Calculated properties

TiZrHf2O8 [C222], +0.5% equibiaxial strain in (001) / DFT-PBEsol / unit-cell parameter a: 5.584 Å / lattice parameter b: 10.40 Å / c: 5.532 Å / ρ: 6.452 g/cm3 / mean nearest-neighbour distance: 2.004 Å / shortest Ti nearest-neighbour distance: 1.953 Å
ordered PbTe0.5S0.5 [R-3m] / DFT-PBE / unit-cell parameter a: 4.441 Å / c: 21.78 Å / ρ: 7.685 g/cm3 / mean nearest-neighbour distance: 3.092 Å
Li4Cr3FeO8 [C2] / PBE+U / unit-cell parameter a: 10.33 Å / lattice parameter b: 5.904 Å / c: 5.133 Å / lattice angle β of the conventional cell: 109.4 °
ordered SnSe1.25S0.75 [Cm], +2% equibiaxial strain in (010) / DFT-r2SCAN / unit-cell parameter a: 13.40 Å / lattice parameter b: 7.466 Å / c: 7.847 Å / ρ: 5.007 g/cm3 / mean nearest-neighbour distance: 2.652 Å / shortest S nearest-neighbour distance: 2.589 Å